TiPt2Al in No. 123, neutral titanium monovacancy (V_Ti), 32-atom simulation cell
functional: optB88-vdW
near-Fermi-level density of states (DOS, window half-width ≈ 0.4 eV): 0.696 states/eV per atom